Computed values

Q: What does ωB97M-V/SMD//B3LYP-D4 give for the second transition state in the aqueous cleavage of the Ge-Si bond of Ge(OSiH3)3-SiH3 (a cluster model of SiGe under its native oxide) by F⁻ (3 further explicit waters, etchant at 1 mol/L, associative path; at this point: Ge-O forms, Ge-Si breaks and H transfer)?
A: The Ge-Si Wiberg bond order (bond to the leaving group) is 0.12, the intrinsic atomic orbital charge on the central Ge is 1.72 e, the intrinsic atomic orbital charge on the leaving Si is -0.23 e and the Ge-O Wiberg bond order (forming bond) is 0.44.

Task: estimate the ωB97M-V/SMD//B3LYP-D4 result for the first intermediate in the aqueous oxidation of the Ge-Si bond of Ge(OH)3-SiH3 (a cluster model of SiGe) by HO2⁻ (3 further explicit waters, etchant at 1 mol/L, multistep oxidation; at this point: with the bond whole).
Answer: Ge-Si Wiberg bond order (bond to the leaving group) 0.82, intrinsic atomic orbital charge on the central Ge 1.22 e and intrinsic atomic orbital charge on the leaving Si 0.59 e

Q: What does ωB97M-V/SMD//B3LYP-D4 give for the first transition state in the aqueous cleavage of the Ge-Si bond of Ge(SiH3)(OH)2-SiH3 (a cluster model of SiGe) by HF with HCl (3 further explicit waters, etchant at 1 mol/L, its parts already together, associative path; at this point: Ge-F forms and H transfer)?
A: The Ge-Si Wiberg bond order (bond to the leaving group) is 0.95, the intrinsic atomic orbital charge on the central Ge is 0.80 e, the intrinsic atomic orbital charge on the leaving Si is 0.47 e and the Ge-F Wiberg bond order (forming bond) is 0.19.

Q: What does ωB97M-V/SMD//B3LYP-D4 give for the first transition state in the aqueous oxidation of the Ge-Si bond of Ge(SiH3)(OH)2-SiH3 (a cluster model of SiGe) by H2O2 (4 further explicit waters, etchant at 1 mol/L, multistep oxidation; at this point: Si-O forms and 2 H transfers)?
A: The Ge-Si Wiberg bond order (bond to the leaving group) is 0.88, the intrinsic atomic orbital charge on the central Ge is 0.76 e and the intrinsic atomic orbital charge on the leaving Si is 0.58 e.

Task: estimate the ωB97M-V/SMD//B3LYP-D4 result for the first transition state in the aqueous cleavage of the Ge-Si bond of Ge(OSiH3)2(SiH3)-SiH3 (a cluster model of SiGe under its native oxide) by HF (3 further explicit waters, etchant at 1 mol/L, associative path; at this point: Ge-F forms and 2 H transfers).
Answer: Ge-Si Wiberg bond order (bond to the leaving group) 0.94, intrinsic atomic orbital charge on the central Ge 0.83 e, intrinsic atomic orbital charge on the leaving Si 0.45 e and Ge-F Wiberg bond order (forming bond) 0.17

Q: What does ωB97M-V/SMD//B3LYP-D4 give for the first intermediate in the aqueous oxidation of the Ge-Si bond of Ge(SiH3)2F-SiH3 (a cluster model of SiGe) by HO2⁻ (3 further explicit waters, etchant at 1 mol/L, multistep oxidation; at this point: with the bond whole)?
A: The Ge-Si Wiberg bond order (bond to the leaving group) is 0.51, the intrinsic atomic orbital charge on the central Ge is 0.19 e and the intrinsic atomic orbital charge on the leaving Si is 0.80 e.

Q: What does ωB97M-V/SMD//B3LYP-D4 give for the second transition state in the aqueous oxidation of the Ge-Si bond of GeH2(SiH3)-SiH3 (a cluster model of SiGe) by HO2⁻ (2 further explicit waters, etchant at 1 mol/L, multistep oxidation; at this point: Ge-O forms, Ge-Si breaks and O-O breaks)?
A: The Ge-Si Wiberg bond order (bond to the leaving group) is 0.58, the intrinsic atomic orbital charge on the central Ge is -0.09 e, the intrinsic atomic orbital charge on the leaving Si is 0.76 e and the Ge-O Wiberg bond order (forming bond) is 0.13.

Q: What does ωB97M-V/SMD//B3LYP-D4 give for the second transition state in the aqueous oxidation of the Ge-Si bond of GeH(SiH3)F-SiH3 (a cluster model of SiGe) by HO2⁻ (3 further explicit waters, etchant at 1 mol/L, multistep oxidation; at this point: Si-O forms and Ge-O breaks) (remark: the vibrations don't confirm a saddle)?
A: The Ge-Si Wiberg bond order (bond to the leaving group) is 0.96, the intrinsic atomic orbital charge on the central Ge is 0.53 e and the intrinsic atomic orbital charge on the leaving Si is 0.45 e.